Calculated properties

[Stillinger-Weber (force field)] Cd3 Se4 Zn1 (#156), ε_[11-20] = +3%, uniaxial: energy relative to the unstrained structure = 6.103 meV per atom, uniaxial stress (tension positive) = 2.453 GPa
[HSE] Br2 Ni1, freestanding sheet: electron affinity χ = 3.98 eV
[HSE06@PBE] As1 O6 Pb2 Ta1 (#38), ε_[001] = +1%, uniaxial: theoretical VBM–CBM gap = 1.57 eV
[PET-OMat-S (machine-learned potential)] Nb2CGe MAX phase (P63/mmc) (remark: without LO-TO splitting): highest-frequency Γ mode without LO–TO splitting = 598 cm⁻¹
[SCAN] MnCo (Pm-3m), +3% biaxial strain in the (111) plane: magnetic moment per atom = 2.09 Bohr magnetons per atom
[GGA-PBE] Cl4 I1 Rb5 (#123), pressure: 1.5 GPa: relative volume change = -9.780 %
[vdW-DF-C09] WS3 (P4/nmm) (remark: doubtful: it includes the strain energy of another functional's geometry): formation energy per atom = -0.25 eV per atom
[rev-vdW-DF2] C3 Ge1 Pb4 (#186): formation energy per atom = 1.25 eV per atom
[DFT-LDA] Hf1 S1 Se3 V1 (#156), antiferromagnetic order between adjacent (10-10) planes (remark: doubtful: it includes the strain energy of another functional's geometry): energy relative to the solution obtained from ferromagnetic initial spins = 5.20 meV per V atom
[GGA-PBE] Fe1 Si1 Zn2 (#225), pressure: 12 GPa (remark: doubtful): mean carrier speed at the Fermi energy = 3.104 10⁵ m/s
[GFN1-xTB (tight binding)] SiSn (Pm-3m): total-energy difference E − E_R3m = -104.3 meV per atom
[GGA-PBEsol] Au2 Sc1 (#139): mass per unit volume = 13.63 g/cm3, average nearest-neighbor distance = 2.850 Å, unit-cell parameter a = 3.508 Å, lattice parameter c = 8.691 Å, mean bond length between the Au site and its 10 nearest neighbours = 2.880 Å [experimental value: a = 3.508, c = 8.725 Å (MoSi2 type)]